Calculated properties

At the r²SCAN level, BP (space group F4̄3m, no. 216) (stretched along [100], otherwise unconstrained) (remark: past the first instability in r2SCAN) shows a lateral strain ε_lat parallel to [010] at 30% axial extension of -0.4 %, a lateral strain ε_lat parallel to [010] at 32.5% axial extension of -0.3 %, a lateral strain ε_lat parallel to [010] at 35% axial extension of -0.5 %, a lateral strain ε_lat parallel to [010] at 37.5% axial extension of -0.4 % and a lateral strain ε_lat parallel to [010] at 40% axial extension of -0.9 %.
At the r²SCAN+rVV10 level, (La, W) co-doped monoclinic ZrO₂ (P21/c) with 12.5% La and 6.25% W on the cation sites (unstressed, disorder represented by a single Zr₂₆La₄W₂O₆₄ quasirandom cell) (remark: not checked against measurements; the monoclinic phase is strongly distorted) shows an arithmetic mean of the Voigt and Reuss bulk moduli of 144 GPa and a modulus of rigidity (Hill average) of 63 GPa.
According to r²SCAN with semicore states, a Ga atom (bonded to 5 O at 1.85 to 2.03 Å) in a-Ga-Zn-O (cation ratio Ga:Zn = 2:1) (defect-free, melt-quenched sample 7) (remark: such values missed their lab check; a learned potential made the glass) has a ⁷¹Ga QCC (C_Q) of 16.6 MHz.
At the optB88-vdW//rev-vdW-DF2 level, the reaction HCOOH* → HCO* + OH* on Ru(10-15) precovered with 1.8 (EtCp) per nm² (1.69 nm² cell) (remark: not checked against measurements; an adsorbed state may be short-lived) shows a reaction energy with each species adsorbed separately of -0.81 eV.
According to HSE06-D3(BJ)//r²SCAN+rVV10 with a CCSD(T) cluster correction, the reaction F* + H* → HF(g) (recombinative desorption) at two bonded surface atoms (Ge-F and Sn-H) on Ge(110) surface with all other surface sites capped by H (slab model with a 1.36 nm² lateral cell) (remark: r2SCAN+rVV10 missed its lab check on barriers) has a barrier height of 2.18 eV and a reverse barrier height with respect to the products in their adsorbed state of 1.21 eV.
According to r²SCAN ΔSCF on r²SCAN+rVV10 geometries, a C atom (in C2H6NSb; bonded to 3 H and N; one of 2 alike) of the adsorbed product of the step O-Sb(NMe2)2* + H → O-Sb(NMe2)* + HNMe2 (earlier: Sb(NMe2)3 binds at O-H and loses NMe2 as HNMe2) on (101) surface of α-cristobalite SiO₂ with a single-silanol density of 4.9 nm⁻² (coverage 0.61 × 10¹⁴ cm⁻²) (remark: its lab check passed, but had no case like this; the product may have lower forms; less sure, as electrons probably drifted into a level that the hole pulls down) has a binding energy Eb of the carbon 1s level with respect to the vacuum level of the surface without adsorbates (calibrated to one measured line) of 290.90 eV.
At the r²SCAN on r²SCAN+rVV10 geometries level, a Sn atom (in C4H12N2Sn; bonded to 2 N, and to 2 O of the surface) of the adsorbed product of the step O-H* + O-Sn(NMe2)3* → (O)2Sn(NMe2)2* + HNMe2 (earlier: Sn(NMe2)4 binds at O-H and loses NMe2 as HNMe2) on hydroxylated monoclinic HfO₂(1̄11) surface (2.3 terminal OH/nm², 2.3 bridging OH/nm²) (coverage 0.76 × 10¹⁴ cm⁻²) (remark: the product may have lower forms) shows a Bader charge on Sn in the ground state of 2.19 e, an atoms-in-molecules (AIM) charge on Sn with the core vacancy present and its charge counted of 2.40 e and an increase in the adsorbate's Bader electron population with the core hole (an overestimate of the charge transfer) of 0.38.
At the RPBE on rescaled r²SCAN geometries level, Cl diffusing interstitially in NbN (space group P6̄m2, no. 187) (at the energy minimum Cl displaces one N atom and sits on its lattice site) (remark: not checked against measurements; the small cell strains the interstitial, raising its energy; the small cell strains the saddle, raising its energy; a lower path may have been missed; reaching this path from the most stable site may cost more) shows a migration energy Em along [001] excluding zero-point energy of 3.30 eV and a diffusion barrier along [001] with r2SCAN zero-point correction of 3.29 eV.
According to r²SCAN+rVV10, Pca21-phase ZrO₂ with magnesium on 3.12% of its cation sites, 1.56% of its O sites vacant to compensate and a further 1.56% vacant without compensation (mechanically free, single SQS configuration Zr₃₁MgO₆₂, uniform polarization flip, spacer layers turn polar and polar layers turn into spacers) (remark: not checked against measurements) has a transition-state energy for polarization switching, relative to the initial polar state of 39.9 meV per formula unit, an E_reversed − E_initial (dopants fixed in place) of 24.5 meV per formula unit and a spontaneous polarization Ps (half the switched charge along c) of 50.6 μC/cm².
At the GGA-PBEsol level, Sn substituting for Ge complexed with a missing Ge atom (SnGe–VGe) in rutile GeO₂ (at the global minimum of its migration energy profile) (remark: a rival form or path lies close; not checked against measurements) shows a P_min (q = -4, EF at VBM), lowest principal value of the elastic dipole tensor Pij (P > 0 for expansion) of 19.2 eV, an intermediate principal value of the force dipole tensor (elastic dipole, positive for dilation of the crystal) in the -4 charge state, EF at the valence band top of 23.3 eV and a P1 in the -4 charge state for EF = Ev (elastic dipole principal values ordered P1 ≥ P2 ≥ P3, positive for dilatation of the crystal) of 30.9 eV.
According to RPBE//rev-vdW-DF2, MoCl₅* dissociation to MoCl₄* + Cl* on the (112) face of Si-terminated tetragonal MoSi₂ carrying 6.5 CH₃ per nm² (slab area 1.24 × 10⁻¹⁴ cm² per cell) (remark: the layer has a lower arrangement that the search missed; the surface itself rearranges; may include a further rebuilding of the surface; any barrier to entering the layer is left out) has a transition-state energy relative to the gas-phase reactant of 0.57 eV.
At the LAK on r²SCAN geometries level, antimony-doped α-Ga₂O₃ (R-3c), 3.12% Ga-site substitution, 1.3×10²¹ cm⁻³ (periodic neutral impurities, r2SCAN lattice of the undoped host, spin-orbit coupling neglected) (remark: not checked against measurements) shows a conduction band velocity normalized to the undoped band's at the level one electron per dopant would reach (corrected for the dopant array's band folding) of 0.94, a conduction-band spectral weight after unfolding, at the energy one electron per impurity atom would reach of 86 %, a Sb character of the CB (at EF for 1 e⁻ per dopant) of 2.4 % and a projection of the pristine host conduction band onto the atom the dopant replaces, at the Fermi energy assuming one electron per dopant of 1.7 %.
At the GGA-PBEsol level, B4 Al₀.₆₇Sc₀.₃₃N with 2.08% P occupancy of the anion site (cell relaxed to zero stress, single Al₃₂Sc₁₆PN₄₇ SQS, all units switched together via the layered hexagonal phase) (remark: the same calculation in r2SCAN+rVV10 missed its lab check; real films switch at far lower fields) shows a forward intrinsic coercive field (maximum-slope estimate from the switching path) of 10.9 MV/cm and an intrinsic coercive field for backward switching, from the steepest slope of the energy path of 10.4 MV/cm.
According to ωB97M-V//r²SCAN+rVV10, the reaction O-H* + Si2Cl6 → O-Si(SiCl3)Cl2* + HCl (first ligand exchange; SiCl3 = trichlorosilyl) on OH/H₂O-terminated GaN(0001) in a 3:1 ratio over all outermost Ga atoms (slab model with a 1.05 nm² lateral cell) (remark: not checked against measurements; a more strongly bound state lies off this path; other bonds change too; the polar slab has an unscreened field) has a ΔE_ads before reaction (negative if bound) of -0.50 eV.
According to r²SCAN+rVV10, the band of the antisymmetric deformation of CH3 bonded to C (mixed with the antisymmetric deformation of CH3 bonded to N; scissor of CH2 bonded to C and N; 7 modes per cell) at the reacting site after the step N-H* + Hf(NEtMe)4 → N-Hf(NEtMe)3* + HNEtMe on dimerized Si(100)-(2×1) slab with one Si–NH₂ and one Si–H bond per dimer (all Si–NH₂ on the same side of the row) (computational cell 1.2 nm² in area) (remark: not checked against measurements; the product may have lower forms) has an infrared intensity per cell for polarization perpendicular to the surface of 7.0 km/mol.
At the GGA-PBEsol level, the band of the bend of CH bonded to two C and Ru (mixed with the C-C stretch of CH bonded to two C and Ru; the highest in wavenumber of 5 such; one mode per cell) at the reacting site after the step Ru(EtCp)2 → C14H17Ru* + H* (Ru(EtCp)2 dissociates at a C-H bond of an ethyl's CH3) on bare Ir(111) (1.0 nm² cell) (remark: such values missed their lab check in r2SCAN+rVV10; the product may have lower forms) shows a harmonic normal-mode frequency of 1382 cm-1.